At the rVV10 level, Mo2 S3 Se1 [Pm] shows a ΔHf of -0.74 eV per atom.
At the PBEsol level, As3 B1 In4 P2 [R3m] shows a ΔHf of 0.03 eV per atom.
At the PBEsol level, As4 Ge1 Hg1 Mg1 Si1 [I-4] shows a ΔHf of -0.13 eV per atom.
At the r2SCAN+SOC level, Br1 H1 S1 Tl2 [P4mm] shows a ΔHf of -0.53 eV per atom.
At the PBEsol level, SrAl2GaSi [I4mm] shows a ΔHf of -0.33 eV per atom.
According to optB88-vdW, Cd1 Pb1 Sn2 Te4 [Pmmm] has a ΔHf of -0.34 eV per atom.
At the r2SCAN level, N8 Sc5 Y3 [R-3m] shows a ΔHf of -2.06 eV per atom.
At the r2SCAN level, Au1 Ge1 Y1 Zn2 [I4mm] shows a ΔHf of -0.60 eV per atom.
At the PET-OMat-S (machine-learned potential) level, A15 Ti3Pd shows a ΔHf of -0.35 eV per atom.
According to SOGGA, Pt2RhAuZn2 [I4/mmm] has a ΔHf of -0.28 eV per atom.
According to HSE06, Al6 Co1 Ir2 Nb3 [Cmmm] has a ΔHf of -0.67 eV per atom.
At the HSE06 level, C1 Sn1 Y1 Zr1 [P-3m1] shows a ΔHf of -0.77 eV per atom.